First-principles data

[PBEsol] α-Ta2C (space group P-3m1), (10-10) surface, 8.0 Å film: density of states within about 0.2 eV of the Fermi energy = 0.844 states/eV per atom
[r2SCAN] CsCl-type YCu, (110) slab, 7.3 Å thick: density of states within about 0.2 eV of the Fermi energy = 0.782 states/eV per atom
[LDA] CoNiGeSi (space group P21/m), (010) surface, 4.9 Å film: density of states within about 0.2 eV of the Fermi energy = 0.638 states/eV per atom
[r2SCAN] tetragonal TiNbRu₂ (space group P4/mmm, no. 123), (110) slab, 6.5 Å thick (remark: doubtful): density of states within about 0.2 eV of the Fermi energy = 0.682 states/eV per atom
[PBEsol] In (space group I4/mmm), (100) surface, 15.4 Å film (remark: doubtful): density of states within about 0.2 eV of the Fermi energy = 0.384 states/eV per atom
[PBEsol] B27 titanium monosilicide: density of states within about 0.2 eV of the Fermi energy = 0.311 states/eV per atom
[PBEsol] trigonal TiW₂ (space group P3̄m1, no. 164), (112̄0) slab, 4.4 Å thick: density of states within about 0.2 eV of the Fermi energy = 1.410 states/eV per atom
[r2SCAN] VB (vanadium monoboride), (001)-oriented slab, thickness ≈ 9 Å, Ni substituted for the outermost V: density of states within about 0.2 eV of the Fermi energy = 0.499 states/eV per atom
[PBEsol] TiNbO4 (space group Cmmm): density of states within about 0.2 eV of the Fermi energy = 0.572 states/eV per atom
[PBEsol] MoC (molybdenum monocarbide), (101̄0)-oriented slab, thickness ≈ 8 Å, P substituted for the outermost C: density of states within about 0.2 eV of the Fermi energy = 0.661 states/eV per atom
[PBE+D3] rhombohedral AuInSe₂ (space group R3m, no. 160), free-standing 2D crystal, 2 layers thick: density of states within about 0.2 eV of the Fermi energy = 0.149 states/eV per atom
[r2SCAN] CoNiSi2 (space group P21), (001) surface, 13.4 Å film: density of states within about 0.2 eV of the Fermi energy = 0.450 states/eV per atom
[r2SCAN+rVV10] monoclinic Nb₄CN (space group P2₁/m, no. 11), (010) slab, 4.7 Å thick: density of states within about 0.2 eV of the Fermi energy = 0.655 states/eV per atom
[PBE] trigonal CoNi₂Si₆ (space group P3̄m1, no. 164), (112̄0) slab, 5.7 Å thick: density of states within about 0.2 eV of the Fermi energy = 0.537 states/eV per atom
[PBE] orthorhombic Ru₃Ni (space group Pmmm, no. 47): density of states within about 0.2 eV of the Fermi energy = 1.202 states/eV per atom, mean magnitude of the group velocity on the Fermi surface = 3.804 10⁵ m/s
[r2SCAN] C54 titanium digermanide (space group Fddd, no. 70), (100) slab, 11.2 Å thick: density of states within about 0.2 eV of the Fermi energy = 0.585 states/eV per atom